| Compound | Symmetry | System | Method | Remark | Result |
|---|---|---|---|---|---|
| Zr2Ge | P4/nmm | (100) surface, 9.8 Å film | r²SCAN | - | specific surface energy 1.9 J m-2 |
| CsBC4N4 | I41/a, no. 88 | neutral N-on-B antisite defect, 40-atom supercell, elemental reference states | TM | doubtful: it includes the strain energy of another functional's geometry | formation enthalpy 2.7 eV |
| Sc6P2Te3S | P-1, no. 2 | N atom occupying a P lattice site, 1/6 substitution | SG4 | - | ΔE_sub 0.4 eV |
| GeSi4C5 | C2, no. 5 | Sn atom occupying a Ge lattice site, 1/4 substitution | r²SCAN | - | lattice parameter along the a axis 9.987 Å; b lattice parameter 4.482 Å; c 7.053 Å; average distance from the impurity site to the 2 nearest atoms 2.154 Å; change in average atomic volume 1.417 % |
| La10In3Sb3 | P-62m, no. 189 | neutral In-on-La antisite defect (14-fold site), 32-atom supercell, elemental reference states | HSE | doubtful: it includes the strain energy of another functional's geometry | formation enthalpy 0.7 eV |
| CoV | P63/mmc | (10-10) surface, 12.2 Å film | GGA-PBEsol | - | average nearest-neighbor distance 2.364 Å; extent of the slab's atomic coordinates along the surface normal 11.02 Å; closest atom–atom distance 2.185 Å |
| Zn5S4Te | I-4 | (100) surface, 17.4 Å film | HSE | - | computed minimum vertical band gap 2.625 eV |
| NiWO4 | P21/c | (001) surface, 10.0 Å film | HSEsol | - | VBM depth below vacuum 8.1 eV |
| Y2PtSi3 | Fmmm, no. 69 | La atom occupying an Y lattice site (next to 4 Pt and 8 Si), 1/8 substitution | GGA-PBEsol | - | DOS within ~0.4 eV of EF 0.368 states/eV per atom |
| BaIr2GaSn | P4/nmm, no. 129 | neutral Sn-on-Ir antisite defect (4-fold site), 30-atom host supercell | vdW-DF2 | - | DOS within ~0.4 eV of EF 0.544 states/eV per atom |
| MoSn2 | I4/mcm, no. 140 | Al atom occupying a Sn lattice site, 1/16 substitution | AM05 | - | DOS within ~0.4 eV of EF 0.533 states/eV per atom |
| Hf3Ag2 | I4/mmm, no. 139 | - | GGA-PBEsol | - | average volume per atom 19 A^3/atom |
| MgCdSSe | P3m1, no. 156 | (11-20) surface plane, t_film = 10.4 Å | mBEEF | - | VBM depth below vacuum 6.6 eV |
| Cd2I3Br | Pm, no. 6 | - | HSE06+D3 | - | mixing enthalpy with respect to R-3m CdBr2 and R-3m CdI2 6.282 meV atom⁻¹ |
| BaLa3Sr4Zn2 | Amm2, no. 38 | - | r²SCAN | - | DOS within ~0.4 eV of EF 1.125 states/eV per atom; mixing enthalpy with respect to I4/mmm Ba2Sr2Zn and I4/mmm La2Sr2Zn 9.412 meV atom⁻¹ |
| nordenskiöldine (CaB2SnO6) | - | neutral H interstitial defect, 40-atom host supercell | GGA-PBEsol | - | computed largest energy gap near the Fermi level 2.479 eV; computed highest occupied to lowest unoccupied eigenvalue gap 0.249 eV |